DFT results

r2SCAN molecular dynamics predicts that the recoil ejection of O from the surface of fluorinated monoclinic HfO2(001), with 7.6 bridging F per nm² (1.06 nm² slab at 0 K, O launched at 12.16 eV along the outward normal from 1.71 Å below the top atom, 3 bonds to substrate Hf, single run) has a force pulling the O back (at 4.51 fs) of 2.67 eV/Å, a force pulling the O back (at 9.29 fs) of 4.03 eV/Å, a force pulling the O back (at 13.69 fs) of 5.29 eV/Å, a force pulling the O back (at 19.94 fs) of 2.74 eV/Å, a force pulling the O back (at 27.4 fs) of 2.60 eV/Å and a force pulling the O back (at 34.73 fs) of 2.17 eV/Å.